## Br8 Cs3 Mn2 [#166]
r2SCAN+U+rVV10 results
D(EF): 0.60 per eV per atom

## C24H24MnN2O8 [#2]
r2SCAN+rVV10 results
electric field gradient Vzz at N: -7.61 ×10²¹ V/m²
ηQ(N): 0.20
N quadrupolar coupling constant CQ (absolute value): 3.76 MHz
frequency of the uppermost N NQR line: 3.01 MHz
electric field gradient Vzz at Mn: 2.22 ×10²¹ V/m²
ηQ(Mn): 0.85

## Zr6IrCu5 [Cmmm]
r2SCAN meta-GGA results
mean Zr Bader volume: 15.1 Å^3
mean Ir Bader volume: 26.2 Å^3
mean Cu Bader volume: 18.4 Å^3

## B3 C1 Sc2 [#25]
r2SCAN meta-GGA results
ρλ product along the least favorable axis: 14.3 ×10⁻¹⁶ Ω m²

## C12H12ClNO3 [#2]
r2SCAN+rVV10 results
elastic tensor component C24: 1.6 GPa
elastic tensor component C25: -1.4 GPa
elastic tensor component C26: -0.9 GPa
elastic tensor component C34: -14.0 GPa
elastic tensor component C35: 8.6 GPa
elastic tensor component C36: -3.5 GPa

## Cs2 K1 Np1 O5 [#71]
r2SCAN meta-GGA results
effective hole mass along the crystallographic c axis: 2.3 m_e
hole eff. mass (a direction): 3.4 m_e
b-axis hole mass mh,b: 4.1 m_e

## In4 Zn1 [#139]
r2SCAN meta-GGA results
formation enthalpy: 0.06 eV/atom

## Bi1 Ca1 O6 Rh2 [#146]
r2SCAN meta-GGA results
n(O 2p) per atom summed over filled states: 5.0
band center ε_2p − EF of occupied O states: -4.01 eV

## Pd2 Rh3 Ti4 [#12]
r2SCAN meta-GGA results
interband contribution to ε2 at 0.5 eV: 88
interband contribution to ε2 at 0.75 eV: 59
interband contribution to ε2 at 1 eV: 41
interband contribution to ε2 at 1.25 eV: 32
interband contribution to ε2 at 1.5 eV: 28
interband contribution to ε2 at 2 eV: 23

## Ba1 In2 Mg6 [#123]
r2SCAN meta-GGA results
unscreened plasma energy of the conduction electrons: 5.02 eV
lowest of the three principal unscreened plasma energies: 4.83 eV
lowest bulk plasmon energy: 10.38 eV
plasmonic quality factor −ε1/ε2 at 633 nm: 0.82
solar absorptance at zero transmittance: 28 %
T_vis of a 10 nm film: 23 %

## CaMg14VO16 [Pmmm]
r2SCAN+U shifted to the HSE06 gap results
direct absorption edge (α = 1 μm⁻¹): 4.87 eV
calculated absorption onset energy minus bandgap: 2.11 eV
direct absorption edge (α = 10 μm⁻¹): 5.12 eV
589 nm absorption coefficient due to k-conserving transitions: 0.00 per μm
theoretical maximum power conversion efficiency of a 0.5 μm thick solar cell from direct absorption: 0.1 %

## Co5 Mg1 O28 P8 [#2]
r2SCAN+U results
formation enthalpy: -2.07 eV/atom